## Pd₃Pt₂In₂ (C2/m)
r²SCAN results
DOS at EF: 0.38 per eV per atom

## Sn₅S₂Br₆ (C2/m)
r2SCAN+rVV10 results
E_above_hull: 12 meV per atom
energy of cohesion: 3.22 eV/atom
D_calc: 4.90 g cm⁻³
formation energy E_f calculated with spin–orbit coupling (SOC): -0.713 eV/atom